Crystal & Space group & System & Functional & Remark & Result \\
\hline
the reaction Ru(acac)2(CO)2* + O* → Ru(acac)(CO)2* + CH3C(O)2CHC(CH3)O* on Ru(10-11) & - & acac: acetylacetonate & optB88-vdW//rev-vdW-DF2 & the same calculation in rev-vdW-DF2 missed its lab check; the saddle is only one stage's, and another may be higher; the barrier may be far too high, as the path may not begin at the reactant's lowest pose; DFT didn't follow the whole path & activation barrier from reactants adsorbed at infinite separation 1.81 eV \\
amorphous gallium-zinc oxide (2:1 Ga:Zn) & - & metal with the most spin at an O vacancy holding one H (charge 0; with one electron trapped on metals) & HSE06 on r2SCAN geometries & not checked against measurements; a learned potential made the glass; this method's Ga and In couplings were 30 to 70% too small in two measured radicals; the isotropic part lacks core polarization; such forms are almost never the stable ones; some sites may ionize in a larger cell; some sites aren't minima in HSE06 & ⟨A$_{iso}$(⁶⁹Ga)⟩ over 25 sites where that is Ga 2624 MHz; minimum isotropic hyperfine coupling constant of ⁶⁹Ga over 25 sites where that is Ga 1052 MHz; maximum isotropic hyperfine coupling constant of ⁶⁹Ga over 25 sites where that is Ga 4204 MHz; 1σ scatter of the ⁶⁹Ga Fermi contact term A$_{iso}$ across 25 sites where that is Ga 945 MHz \\
Ta$_{2}$O$_{5}$ (amorphous, 4.7 surface OH per nm²) & - & Al atom (in C3H7AlO; bonded to O, and to 3 O of the surface) of the adsorbed product of the step O-H* + O-AlMe(OiPr)* → (O)2Al(OiPr)* + CH4 (earlier: AlMe2(OiPr) monomer binds at O-H and loses Me as CH4), coverage = 0.79/nm2 & HSE06 ΔSCF on r2SCAN+rVV10 geometries & its lab check passed, but had no case like this; one small patch, and a learned potential made the glass; the surface is metastable, as it has a lower form; its calibration, in a metal, may not carry over; the product may have lower forms & Al 2p3/2 BE (vs. E$_{vac}$ of the adsorbate-free surface, one-point calibration to experiment) 79.42 eV \\
amorphous Ga$_{2}$O$_{3}$ & - & O atom (bonded to 3 Ga; to 4 Ga without the defect; 2.36 Å from the defect) at an O vacancy (charge 0; the missing O was bonded to 3 Ga; nearest metals Ga at 1.6 Å, Ga at 1.7 Å, Ga at 1.8 Å, Ga at 3.2 Å and Ga at 3.4 Å) & LAK on r2SCAN geometries & such values missed their lab check; a learned potential made the glass & NQCC C_Q for ¹⁷O 2.82 MHz \\
InAs & F-43m & under (001)[100] shear, all other stress components relaxed & DFT-PBEsol & - & true (Cauchy) shear stress when sheared by 31.5% 6.48 GPa \\
reaction 1/2 [RhCl(CO)2]2(g) + 1/6 (CH3)2NNH2(g) → Rh(s) + 1/3 HCN(g) + 2 CO(g) + HCl(g) & - & - & rev-vdW-DF2 & this method missed its lab check, putting depositions too far uphill & Gibbs free energy of reaction at 200 °C and 1 bar partial pressure of each gas 0.14 eV; Gibbs free energy of reaction at 300 °C and 1 bar partial pressure of each gas -0.24 eV; Gibbs free energy of reaction at 400 °C and 1 bar partial pressure of each gas -0.61 eV \\
tetragonal SrTiO3 & I4/mcm & Pd on Ti's site, charge -1, spin 1/2, about C1 symmetry, nucleus: O with 1 Ti at 1.82 Å, 1 Pd at 2.13 Å and 3 Sr at 2.56 to 2.76 Å, 2.13 Å from the atom with the most spin, mean of 2 alike & r2SCAN on HSE06 geometries & some of the distortion may be the host's own; in a test radical the isotropic part was over 25% off the all-electron value & a$_{iso}$(¹⁷O) -104 MHz; anisotropic ¹⁷O hyperfine coupling constant b (A∥ = a + 2b) -18.3 MHz \\
non-crystalline In–Ga–Zn oxide with [In]:[Ga]:[Zn] = 10:1:1 & - & O atom (bonded to 3 In at 2.07 to 2.10 Å), defect-free quenched configuration #5 & r2SCAN with semicore states & such values missed their lab check; a learned potential made the glass & NQCC C_Q for ¹⁷O 5.54 MHz \\
AlN in the flat-layer P6_3/mmc-type hexagonal structure (planarity imposed), with Mg on 8.33% and Hf on 8.33% of cation sites & - & on a wurtzite-phase (0001) template at +1% epitaxial strain, single quasirandom Al$_{40}$Mg$_{4}$Hf$_{4}$N$_{48}$ supercell & DFT-PBEsol & not checked against measurements & relative energy with respect to the wurtzite film 222.6 meV per formula unit \\
monoclinic (P21/c) Hf0.25Zr0.75O2 with Gd on 6.25% of the cation sites and compensating vacancies on 1.56% of the O sites & - & stress-free, one quasi-random Zr23Hf7Gd2O63 cell & DFT (LDA) & - & tr(ε^S)/3 (static, relative) 18.7; lowest principal static κ at fixed strain 15.7; intermediate principal low-frequency dielectric constant at constant strain, ionic plus electronic 19.2; maximum principal value of the clamped static dielectric tensor (constant strain) 21.0 \\
product complex of the gas-phase ligand exchange Sc(MeCp)3 + Al(CH3)3 → Sc(MeCp)2(CH3) + Al(MeCp)(CH3)2 & - & S = 0 & ωB97X-D3(BJ) & - & scandium–carbon distance for the bond that the reaction cleaves 4.32 angstrom; Mayer bond index of the Sc-C bond that the reaction cleaves 0.00; aluminum–carbon distance for the bond that the reaction cleaves 2.08 angstrom; Mayer bond index of the Al-C bond that the reaction cleaves 0.67; distance between the Sc and C atoms that become bonded in the reaction 2.42 angstrom; Sc-C Mayer bond order (bond formed by the reaction) 0.53 \\
Si$_{2}$CN$_{4}$ & Aea2 & Fe$_{\mathrm{i}}$ defect & DD-RSH-CAM & a lower state may be missing; this method missed its lab check on levels & zero-phonon line for hole capture in charge state +1 3.78 eV; lattice relaxation energy for hole capture by the +1 charge state 2.36 eV; average vibrational quantum for hole capture by a center of charge +1 89 meV; S (Huang–Rhys, lower bound) for h⁺ capture at q = +1 26.5; classical NMP hole-capture barrier (initial charge state +1) 0.21 eV; vertical emission energy for radiative hole capture by the +1 state 1.42 eV \\
reaction cyclo[C(CH3)N(CH3)SiN(CH3)]* → SiN(C(CH3)(NCH3))(CH3)* on Ni/Si-terminated NiSi(010) (axes b < a < c) & - & - & harmonic transition-state theory on optB88-vdW//rev-vdW-DF2 & the same calculation in rev-vdW-DF2 missed its lab check on barriers & log₁₀ of the forward rate constant k$_{f}$ (s⁻¹) at 200 °C 11.3; log₁₀ of the forward rate constant k$_{f}$ (s⁻¹) at 300 °C 11.5; log₁₀ of the forward rate constant k$_{f}$ (s⁻¹) at 400 °C 11.7; log₁₀ of the backward rate constant k$_{b}$ (s⁻¹) at 300 °C 7.2 \\
Rh adatom on bare InP(110) & - & allowing chemical reaction with the surface & rev-vdW-DF2 & the same calculation in r2SCAN+rVV10 missed its lab check; it reacts with the surface, and a lower structure may well be missing & energy required to remove the adatom from the surface to vacuum as a free atom 5.47 eV \\
Ti_Co at the Σ3 (112)[1-10] STGB in fluorite-structured CoSi$_{2}$ & - & solute concentration at the boundary of 1 atom/1.04 nm² & DFT-PBEsol & not checked against measurements; the fracture surfaces are metastable & Rice-Wang change in work of separation per solute atom, solute at its most stable site on either fracture surface (negative if embrittling) -1.40 eV \\
monoclinic-phase HfO$_{2}$(-111) without adsorbates & - & one impact of a neutral 50 eV Kr atom, incident normal to the surface, aimed at a point 0.1 Å from the highest Hf atom, on a line 1.69 Å from O at the top and 0.10 Å from Hf 0.9 Å under the top, slab at 0 K & r2SCAN molecular dynamics & one trajectory, not a mean & largest depth attained by Kr along the inward normal from the uppermost host atom (negative above it) -0.47 angstrom; r$_{min}$(projectile–Hf) over the trajectory 1.51 angstrom; r$_{min}$(projectile–O) over the trajectory 2.04 angstrom; maximum O recoil energy in the slab 7.48 eV; maximum Hf recoil energy in the slab 33.70 eV \\
Zr(CH$_{3}$O)(CH$_{3}$)(ads) → Zr(CH$_{3}$O)(ads) + CH$_{3}$(ads) on Al-terminated ZrAl3-type ZrAl$_{3}$(110) & - & - & harmonic transition-state theory on rev-vdW-DF2 & this method missed its lab check on barriers; the saddle has no imaginary mode on a rigid slab & log₁₀ of the forward rate constant k$_{f}$ (s⁻¹) at 200 °C 4.9; log₁₀ of the forward rate constant k$_{f}$ (s⁻¹) at 300 °C 6.3; log₁₀ of the forward rate constant k$_{f}$ (s⁻¹) at 400 °C 7.3; log10 of the backward rate constant in site⁻¹ s⁻¹ at 300 °C and unit coverages 7.9 \\
unsupported 6-cation-layer ZrO$_{2}$ (-111) slab cleaved from the monoclinic P21/c phase & - & with 2 H2O taken up on each face, doped with 1 Ti for Zr per 44 Å² cell, dopants in the middle layers & r2SCAN+rVV10 & not checked against measurements & mean Ti ECoN 5.4; average bond length around titanium 1.996 angstrom; mean QTAIM charge of Ti 2.33 e; average change in host bond vectors far from the dopant sites 0.02 angstrom \\
RuAl(110) (clean surface) & - & C atom (bonded to H, 2 C and Co, and to Ru of the surface) of intact adsorbed CoCp2, coverage = 1.00/nm2 & PBEsol ΔSCF on r2SCAN+rVV10 geometries & its lab check passed, but had no case like this; partly dissociated, with a bond stretched by over 18%; may be in another magnetic state; at best metastable, as a reacted form is lower & C 1s BE (vs. E$_{F}$, one-point calibration to experiment) 284.32 eV \\
Ge-I & - & C$_{\mathrm{i}}$ defect, at the measured lattice, charge +1, spin 1/2, about C2v symmetry, nucleus: Ge with 4 Ge at 2.44 to 2.45 Å, 7.31 Å from the atom with the most spin, mean of 4 alike & PBEsol on HSE06 geometries & the isotropic part lacks core polarization & isotropic ⁷³Ge hyperfine constant -1.57 MHz; b(⁷³Ge) (hyperfine tensor with A∥ = a + 2b) -0.31 MHz \\
gas-phase dissociative ionization e⁻ + ZrF2(NMe2) → ZrF2 + NMe2⁺ (rearranged) + 2 e⁻ & - & - & B2GP-PLYP-D3(BJ)//ωB97X-D3(BJ) & not checked against measurements; a ground state's spin is unsure & 0 K thermochemical threshold energy 9.98 eV \\
Si(100)-(2×1), with one H on each dimer atom & - & reaction Si-H* + W(NtBu)2(NMe2)2 → Si-NMe2* + WH(NtBu)2(NMe2) (ligand's swap with surface hydrogen), 1.18 nm² cell & r2SCAN+rVV10 & not checked against measurements & energy barrier relative to the adsorbed reactants 0.98 eV; E$_{TS}$ relative to the separated reactants 0.22 eV; reverse barrier from the adsorbed products 0.70 eV; effective activation barrier E$_{eff}$ (maximum height of any state above any preceding state, desorption included) 0.98 eV \\
C & Fd-3m & Se on C's site, net spin 1 μB at charge +1 and 0 μB at charge 0 & hybrid DFT (HSE06) & such barriers missed their lab check, and real ones can be far lower & E$_{b}$ (Marcus), electron capture, q = +1 0.65 eV \\
RhAl & Pm-3m & Na diffusion by exchange with a vacancy, substitutional on the Rh site, paired with V_Rh & DFT (r2SCAN) & - & Bader atomic charge of sodium in the transition-state configuration 0.73 e; μ(Na) at the transition state 0 Bohr magnetons; relaxation volume at the saddle point 9.6 Å3; closest Na-Al contact in the saddle-point configuration 2.64 angstrom; closest Na-Rh contact in the saddle-point configuration 2.95 angstrom \\